reconstructed bare monoclinic HfO2(001) with O then replaced by 2 Cl at 2.8 per nm², recoil ejection of HfCl2 from the surface, collective kick of the HfCl2 unit (shared ligands in) along the surface normal, outward, 3 Hf–O and 2 Cl–Hf bonds to the surface, Hf at −2.27 Å relative to the highest atom, 1.06 nm² cell, 0 K by r2SCAN → mean Bader charge ⟨q_O⟩ of its bonding partners before the recoil -1.26 e
initially bare amorphous InGaZnO4, then modified (added HCl: 6.0 per nm²), recoil ejection of ZnCl from the surface, kick along the outward normal to the group ZnCl as a whole, which has 1 Zn-O and 2 Zn-Cl bonds to the surface and whose Zn lies 1.76 Å below the highest atom, 1.16 nm² cell at 0 K by r2SCAN (remark: a learned potential made the glass) → mean Bader charge ⟨q_O⟩ of its bonding partners before the recoil -1.26 e